DFT results

Formula, Space group, Case, Theory, Remark, Result
HfZr4N4, "I4/m, no. 87", (001) surface plane, "BEEF-vdW, on RPBE's structures", -, adsorption energy ΔE_H calculated with the BEEF-vdW functional -0.52 eV; BEEF-vdW-computed energy of adsorption for OH -1.69 eV; BEEF-vdW adsorption energy difference E_ads(H) − E_ads(OH) 1.18 eV
CuVMoO5(TeO3), P21/c, -, DFT-r2SCAN, -, density 4.10 g/cc; energy relative to competing phases 55 meV/atom; cohesion energy 4.97 eV/atom
Y2MgNiO6, "P21/c, no. 14", -, r2SCAN+U, -, modulus of elasticity in shear 99 GPa; E 250 GPa
Na5InTe3, "P21/c, no. 14", -, r2SCANh, -, calculated electronic band gap 2.6 eV
TmAG (thulium aluminum garnet), -, H_i, DFT-r2SCAN, 4f moments left out, binding energy (BE) of one additional H atom -3.13 eV; ΔV_rel(H_i) 2.6 Å³; change in total magnetic moment of the cell on adding one H atom 1 μB
Sr3PbSe4, "I4/mmm, no. 139", -, r2SCAN+rVV10, -, calculated smallest direct gap 1.93 eV
BaSrMgMoO6, "F-43m, no. 216", -, DFT-HSE06, -, calculated electronic band gap 3.4 eV
Bi3SbS6, Pm, -, G₀W₀@r2SCAN (with r2SCAN's spin-orbit coupling added), -, calculated G0W0+SOC direct band gap 1.40 eV; smallest vertical gap minus band gap by single-shot GW including spin-orbit effects 0.16 eV
Sn5As6, "P3m1, no. 156", nonmagnetic calculation, DFT-r2SCAN, -, mean atomic volume 27 Å³ per atom
Cs2CaCl4, "Pnma, no. 62", -, DFT-HSE06, -, calculated electronic band gap 6.1 eV
Hf2TiS6, "P-3m1, no. 164", start: r²SCAN, G₀W₀@r2SCAN, -, lowest direct r2SCAN+G0W0 bandgap 1.50 eV; G₀W₀/r²SCAN gap difference Eg(direct) − Eg(fundamental) 0.04 eV
CaY3ZnInSe8, "R3m, no. 160", (01-12) surface plane, r2SCAN+rVV10, -, surface energy σ 0.6 J/m2
GaAl(BO3)2, "P2/c, no. 13", -, DFT-HSE06, -, calculated smallest direct gap 7.01 eV; calculated E_gap with SO coupling 7.01 eV
Sc2Cr3O12 (scandium chromate), "P-1, no. 2", -, r2SCAN+rVV10, -, modulus of elasticity in shear 21 GPa; E 52 GPa
Mg3Be8Al6Si2N16, P-3m1, -, "HSE06 with spin-orbit coupling where it matters, at 300 K", -, n-type DOS effective mass md* at the HSE06 level 0.69 m₀
Ti2Al5Ge, Cmmm, -, DFT-PBEsol, -, incompressibility 114 GPa